[TASK] BrI (Cmcm): electron effective mass = 0.78 m_e
[r2SCAN meta-GGA] La3Li3Bi2Sb2 (I-4): electron effective mass = 0.38 m_e
[r2SCAN meta-GGA] Li2ZnGeO4 (Pmn2_1): electron effective mass = 0.39 m_e
[TASK] Hf2PtNiSi2 (R3m): electron effective mass = 0.87 m_e
[r2SCAN+rVV10] Sn3Pt2S10 (C2/m), 2D sheet, 1 layer (remark: doubtful): electron effective mass = 0.95 m_e
[DFT (PBEsol)] BaPbCu4O4 (I-4m2): electron effective mass = 0.86 m_e
[r2SCAN meta-GGA] orthorhombic AgCNS: electron effective mass = 0.81 m_e
[optB88-vdW] RhPoBr (C2/m): electron effective mass = 0.34 m_e